Simulation summary

Crystal, Space group, System, Theory, Result
Pt₄Ni₂Fe₃, No. 44, -, r2SCAN meta-GGA, mean density of states in a window of roughly ±0.4 eV centred on EF 0.602 states/eV per atom; spin polarization ratio near the Fermi energy -50.04 %; highest spin moment of any atom 3.221 Bohr magnetons
RuTaZr(110) slab, No. 107, 11.3 Å thin film, r2SCAN+SOC, work function φ 4.06 eV
AlIr₂Ta₂Sb(110) slab, No. 122, 6.4 Å thin film, HSEsol, calculated band-gap energy 0.00 eV
Ga₅Mg, No. 12, -, r2SCAN meta-GGA, mean density of states in a window of roughly ±0.4 eV centred on EF 0.346 states/eV per atom